When a Hf atom (in C12H33HfN4; bonded to 4 N, and to O of the surface) of reacted Hf(NEtMe)4 (turned into C12H33HfN4 (with H from the slab, on O)) on (0001) face of beta-Si3N4 bearing 6.0 OH and 6.0 NH species per square nanometre (0.67 nm⁻² coverage) is calculated with HSE06 ΔSCF on r²SCAN+rVV10 geometries (remark: its lab check passed, but had no case like this; the surface is metastable, as it has a lower form; its calibration, in a metal, may not carry over; other products may be lower; less sure for a transition metal in a compound), the binding energy Eb of the hafnium 4f7/2 level with respect to the vacuum level of the surface without adsorbates (calibrated to one measured line) is 21.39 eV.

When the etch step (*Si)(*SiH)SiBr2 + Br2(g) → (*Si)SiBr3 + *SiHBr (Br2 breaking the Si-Si chain bond; once the site has reacted with 1 HBr) on H-covered Si(110) with one adatom bound to each topmost Si (computational cell spanning 1.25 nm² in the surface plane) is calculated with HSE06-D3(BJ)//r²SCAN+rVV10 (remark: its k-points omit Γ, so the gap may be too wide), the theoretical initial thin-slab band gap including surface states is 2.43 eV, the slab valence band maximum (VBM) including surface states, relative to vacuum, before reaction is -5.83 eV and the lowest unoccupied level of the slab relative to the vacuum level before reaction is -3.40 eV.

When a Hf atom (bonded to 4 O at 1.99 to 2.30 Å and 1 Hf at 3.37 Å; 1.8 Å from the defect's centre; 4.6 Å into the amorphous HfO2 from the SiO2/HfO2 interface nearest the channel's upper face) at an O vacancy (charge 0; 4.5 Å into the amorphous HfO2 from the SiO2/HfO2 interface nearest the channel's upper face) in a stack of HfO2/SiO2 on a (001)-oriented silicon substrate is calculated with r²SCAN ΔSCF on HSE06 geometries (remark: atoms' shifts narrowly missed their lab check; one small model of the interface; without the defect, a final state kept from drawing electrons into an empty level; a final state kept from drawing electrons into an empty level; the frozen core made Hf's shifts 21% too large in test molecules), the ΔEB(Hf 4f) relative to the same atom in the defect-free system is -1.02 eV.

When SiH2Cl2 adsorbed on bare GaP(110) (coverage 0.80 per nm², intact) is calculated with r²SCAN+rVV10 (remark: this method missed its lab check; at best metastable, as a reacted form is lower in r2SCAN+rVV10), the E_slab+ads − E_slab − E_ads,free is -0.56 eV.

We ran r2SCAN on an ordered alloy with Te substituting for 1 of 16 Cu atoms in Cu [Fm-3m] (neutral Cu15Te cell with Im-3m symmetry, [110] tension, lateral contraction and shears free to relax) and found that its [001] lateral strain at a longitudinal tensile strain of 1% is -0.9 %, its [001] lateral strain at a longitudinal tensile strain of 2.5% is -2.3 %, its [001] lateral strain at a longitudinal tensile strain of 5% is -4.8 %, its [001] lateral strain at a longitudinal tensile strain of 6.2% is -6.1 %, its [001] lateral strain at a longitudinal tensile strain of 7.5% is -7.5 % and its [001] lateral strain at a longitudinal tensile strain of 8.8% is -8.8 %.

We ran r2SCAN on a defect pair of an O-site vacancy and a H interstitial defect in tetragonal GeO2 (charge +1, atom: Ge with 5 O at 1.79 to 1.86 Å, 2.1 Å from the defect) (remark: the H fills the vacancy) and found that its ground-state Bader charge of Ge is 2.50 e and its shift in the QTAIM atomic charge of Ge from its value in the defect-free crystal is -0.08 e.

When the etch step (*O)3Si(OH) + H2O(g) + H2O(g) → (*O)2Si(OH)2 + *OH + H2O(g) (H2O breaking the Si-O back bond, with a second H2O as the proton's relay) on α-quartz SiO2(10-10) with 7.6 vicinal silanols per nm² (1.31 nm² cell) is calculated with HSE06-D3(BJ)//r²SCAN+rVV10 with a CCSD(T) cluster correction (remark: not checked against measurements; a better way to the gas may need less), the desorption energy of the gas-phase product is 0.72 eV.

When thermal ALD of Ti5Si3 on Si/Ti-terminated Ti5Si3(0001) from Ti(CH3)2Cp2, then SiH2I2 (doses: 10 Pa for 2 s then 100 Pa for 10 s, with 5 s purges) is calculated with a mean-field microkinetic model on optB88-vdW//rev-vdW-DF2 (worse than guessing on published processes) (remark: this model missed its lab check; the model has no sink for the precursor's carbon, so any that stays limits growth; etching; that may be false, as this functional puts deposition too far uphill; the amount may depend on the film's assumed reach; etching may be this functional's error), the net growth per cycle (GPC) of Si at 400 °C is -5.6 atoms/nm² and the net growth per cycle (GPC) of Ti at 400 °C is -9.4 atoms/nm².

We ran r2SCAN on an O self-interstitial in HfO2 [Pca21] (spin state with total moment 0 μB for defect charge 0 and 1 μB for defect charge -1) (remark: a lower electronic state was found; one charge is never the lowest (negative U); from an extrapolated curve; such values missed their lab check) and found that its reorganisation energy λ for q = -1, starting at the q = 0 equilibrium geometry is 3.61 eV and its dimensionless Huang–Rhys coupling constant S for the defect relaxing in charge state -1 from its charge 0 geometry is 99.

When Al(CH3)2F* → Al(CH3)F* + CH3* on Rh(100) is calculated with RPBE//rev-vdW-DF2 (remark: no saddle, as the path falls straight to the products; a reactant or product has no intact minimum), the apparent barrier along the proposed path, referenced to the gas-phase reactant is -0.16 eV.

We ran LDA on the polar Pca2₁ phase of HfO2 with 6.25 cat.% Al and 3.12 cat.% W (no applied stress, one SQS realization with cell contents Hf29Al2WO64) and found that its tr(ε^S)/3 (static, relative) is 22.0, its long-axis (a) static dielectric constant, strain-clamped is 18.9, its clamped static relative permittivity along b is 24.3 and its low-frequency dielectric constant along [001], the polar axis, at constant strain is 22.9.

When a Hf atom (bonded to 5 O at 2.03 to 2.13 Å; 2.0 Å from the defect's centre; 2.3 Å into the amorphous HfO2 from the interface) at an O vacancy (charge 0; 1.5 Å into the amorphous HfO2 from the interface) in a stack of a-HfO2/1L-WSe2 heterostructure is calculated with HSE06 ΔSCF on HSE06+D3(BJ) geometries (remark: atoms' shifts narrowly missed their lab check; one small model of the interface; the frozen core made Hf's shifts 21% too large in test molecules), the ΔEB(Hf 4f) relative to the same atom in the defect-free system is -0.55 eV.

We ran binary-encounter-Bethe (BEB) theory on G0W0 levels//ωB97X-D3(BJ) on gaseous SiF2ClBr (name: bromochlorodifluorosilane) (remark: this method missed its lab check) and found that its peak electron-impact TICS is 11.2 Å².

We ran HSE06-D3(BJ)//r²SCAN+rVV10 on the reaction Hf* + 4 F* + 4 SiH4(g) → HfH4(g) + 4 SiH3F(g) at the added Hf atom (originally bonded to 6 F) on HfF4(100) with one added HfF4 unit (1.52 nm² cell) (remark: r2SCAN+rVV10 missed its lab check on which materials etch) and found that its overall ΔE per removed atom is 6.50 eV.

We ran HSE06 on interstitial O near the interfaces of the Hf0.5Zr0.5O2/SiO2 stack on Si(001) (0.1 Å inside the Si at interface 4, the lower (001) face against SiO2, bonds to 2 Si in the 0 charge state and to 2 Si in the -2 charge state) (remark: one site in one model; shallow levels aren't counted; the defect moves or rebonds away from this site) and found that its single stable charge state over the full range of EF in the Si gap is 0.00 e.

We ran PBEsol on HSE06 geometries on a defect pair of a substitutional Sc impurity at the Ga site and a substitutional Zn impurity at the Ga site in GaN (0 charge state, S = 1/2, symmetry close to Cs) and found that its net unpaired spin on all gallium atoms combined is 0.00 electrons, its net unpaired spin on all nitrogen atoms combined is 0.95 electrons, its net unpaired spin on all scandium atoms combined is 0.01 electrons and its net unpaired spin on all zinc atoms combined is 0.04 electrons.

When the ligand transfer F* + HI → I* + HF, which hands I to a top Hf atom (originally bonded to 6 F) on HfF4(100) (1.52 nm² cell) is calculated with transition-state theory on RPBE//r²SCAN+rVV10 (remark: r2SCAN+rVV10 missed its lab check on barriers; a lower path may exist), the log10 of the rate per vacant site in s⁻¹ for barrier crossing from the gas phase, 1 Torr and 150 °C is -6.3, the log10 of the rate per vacant site in s⁻¹ for barrier crossing from the gas phase, 1 Torr and 250 °C is -4.7 and the log10 of the rate per vacant site in s⁻¹ for barrier crossing from the gas phase, 1 Torr and 350 °C is -3.6.

When a defect pair of antisite C on the Si sublattice and a substitutional Cl impurity at the C site in 4H-SiC (hk configuration, C(h) and Si(k) sites, total magnetic moment 1 μ_B for q = 0 and 0 μ_B for q = -1) is calculated with HISS (remark: the same atoms are lower as another defect; depends on the cell's size; this method missed its lab check), the (0/−) acceptor level above the valence band is 3.32 eV and the (0/−) acceptor level below the conduction band is 0.36 eV.

When an In atom (neighbours O at 2.06, 2.13, 2.27 and 2.30 Å; H at 1.82 Å; nearest metal Zn at 3.29 Å; 1.82 Å from the defect) at an O vacancy holding one H (charge -1; as H on metal; the missing O was bonded to 4 In; nearest metals In at 2.0 Å, In at 2.2 Å, In at 2.3 Å, In at 2.4 Å and Zn at 3.3 Å) in non-crystalline In-Zn oxide of metal composition In:Zn = 5:1 is calculated with HSE06 on r²SCAN geometries (remark: such values missed their lab check, which had only other elements; a learned potential made the glass; it may ionize in a larger cell; metals trap two of the electrons, and in HSE06 such forms are almost never as stable as charge +1), the ¹¹⁵In quadrupolar coupling constant C_Q is -334 MHz and the asymmetry parameter of the nuclear quadrupole interaction is 0.28.

When the reaction RuCl4* + AlH2* → AlH2Cl* + RuCl3* on Al/Ru-terminated RuAl(110) is calculated with r²SCAN+rVV10//rev-vdW-DF2 (remark: the same calculation in rev-vdW-DF2 missed its lab check; the slab's lower magnetic state isn't used; further bonds break past the saddle), the E_act vs. separately adsorbed reactants is 0.81 eV.

We ran r2SCAN on interphase-boundary diffusion of H along coincidence-matched Rh(111)/N-terminated WC-prototype TaN(0001) (16:13 supercell match, relative rotation 13.9°, with the strain (1.5% and 1.5%) applied to TaN) (remark: this method missed its lab check; an idealized interface) and found that its relative energy of substitutional H, referenced to the most stable H state there is 0.00 eV and its relative energy of interstitial H, referenced to the most stable H state there is 0.13 eV.

When the aqueous conversion of [Ti(C6H6O7)(OH)(H2O)2] (octahedral, doublet, ligand bound by 1 alcohol OH and 2 carboxyl O, protonated at carboxyl O and coordinated alcohol O) to [Ti(C6H5O7)(H2O)3] (octahedral, doublet, ligand bound by 1 alcohol O and 2 carboxyl O, protonated at carboxyl O) (balanced by liquid water; ligand, in any protonation state: citrate) is calculated with ωB97M-V/SMD//B3LYP-D4 with 12 explicit outer waters and a learned potential's vibrations (remark: not checked against measurements; unsure by about 10 kJ/mol), the ΔG°(25 °C) is 7.0 kJ/mol.

When a Ga atom (bonded to 4 O; 2.84 Å from the defect) at interstitial H (charge +1; as a hydroxyl; nearest metals Ga at 2.3 Å, In at 2.5 Å, Ga at 2.8 Å, In at 2.9 Å and Zn at 3.0 Å) in amorphous In-Ga-Zn oxide (In:Ga:Zn = 5:1:3) is calculated with HSE06 on r²SCAN geometries (remark: such values missed their lab check; a learned potential made the glass; includes a lasting rearrangement of the glass), the nuclear quadrupole coupling constant C_Q of ⁷¹Ga is 17.9 MHz.

When adsorbed atomic Cl on the (111) surface of Co [Fm-3m] (unreconstructed, with the B step (close-packed, with a triangular microfacet), on the vicinal (332) surface with terraces 11.3 Å wide, one Cl per 7.3 Å of step, with Cl at the step, bonded to 2 Co of the step's edge) is calculated with RPBE on rescaled PBEsol geometries, the local magnetic moment on Cl is 0.1 μB.